Simulation summary

KFeCl4 (P21/c), (001) surface, 4.9 Å film; r2SCAN+rVV10; magnetic moment: 0.83 μ_B/atom
CoNiCuAl (F-43m), (110) surface, 7.9 Å film; PBEsol; magnetic moment: 0.14 μ_B/atom
Ni3AgCoCuSn2 (Pm); HSE06; magnetic moment: 0.26 μ_B/atom
Fe1 Mn1 S3 (P2<sub>1</sub>/m, monoclinic), (010) slab, 4.8-Å-thick slab; PBEsol (remark: doubtful); magnetic moment: 0.08 μ_B/atom